## an O vacancy with added 2 H near the interface of amorphous Al2O3 on amorphous InGaZn4O7, 5.2 Å into the amorphous Al2O3 from interface 1
TASK results
remark: one site in one model; one charge is only metastable; the same calculation in HSE06 missed its lab check
transition level above valence band of amorphous InGaZn4O7 (+1/0): -0.43 eV

## isolated Cu adatom at an Ag-alloyed B-type step edge on Cu(111) (Ag in alternate edge sites)
RPBE results
remark: the same calculation in r2SCAN+rVV10 missed its lab check on metal adatoms; the adatom is metastable, as it's lower once it enters or rearranges the surface; the added element's arrangement is assumed
adsorption energy at the step's foot, from the free atom (negative if bound): -2.761 eV

## clean Si0.25Ge0.75(001)-2×1, band of the symmetric Si-H stretch of SiH2 bonded to two Si (one mode per cell) at the reacting site after the step Si2H6(g) → Si2H5* + H* (at the two atoms of one dimer (bare Si and bare Si)), 2.5 nm² cell
rev-vdW-DF2 results
remark: not checked against measurements; the product may have lower forms
infrared intensity (per cell, field normal to the surface): 24 km/mol

## Mg/Hf co-doped zinc-blende GaN (25% Mg and 25% Hf, as fractions of cation sites), zero stress, one Ga24Mg12Hf12N48 special quasirandom structure (SQS)
GGA-PBEsol results
remark: the same calculation in HSE06 missed its lab check
theoretical band gap (counting any defect levels): 1.54 eV

## diamond cubic Si (No. 227), sulfur-vacancy complex, q = -1, S = 1/2, approximate Cs symmetry
PBEsol on HSE06 geometries results
remark: not a gapped ground state in this method; sensitive to the k-mesh
net spin on all the S atoms: 0.02 electrons
net spin on all the Si atoms: 0.98 electrons

## Hf–O bond cleavage in Hf(OH)3-OHf(OH)3 (a cluster model of HfO2) by aqueous NH2OH attacking through its O atom, 3 additional explicit H₂O, etchant at 1 mol L⁻¹, path starting with binding of the new group at the metal center
ωB97M-V/SMD//B3LYP-D4 results
remark: this method missed its lab check; includes the metal's uptake of water; the metal may hold too few waters; forms with a further bridge, which can be much lower, were left out
Gibbs energy of the product complex relative to the separated reactants (25 °C): -69.1 kJ/mol

## an isolated pair of neutral C and Ru atoms, lowest electronic state found
scalar-relativistic r2SCAN results
highest occupied orbital energy (0.15 Å apart): -3.78 eV
highest occupied orbital energy (0.2 Å apart): -3.72 eV
highest occupied orbital energy (0.25 Å apart): -5.15 eV
highest occupied orbital energy (0.3 Å apart): -4.97 eV
highest occupied orbital energy (0.35 Å apart): -4.63 eV
highest occupied orbital energy (0.4 Å apart): -4.38 eV

## amorphous 1:1:2 indium-gallium-zinc oxide, Zn atom (bonded to 4 O; 2.88 Å from the defect) at interstitial H (charge -1; as a hydroxyl; nearest metals Zn at 2.5 Å, Zn at 2.5 Å, Zn at 2.6 Å, Ga at 2.7 Å and In at 2.8 Å)
r²SCAN results
remark: not checked against measurements; a learned potential made the glass; metals trap two of the electrons, and in HSE06 such forms are almost never as stable as charge +1; includes a lasting rearrangement of the glass; without the cell's charged background, about 0.2 eV higher per unit of positive charge; with the core hole its sign may differ
initial-state Zn 1s binding-energy shift (relative to its element's mean in the defect-free film): 0.18 eV
initial-state Zn 1s binding-energy shift (relative to the same atom without the defect): -0.11 eV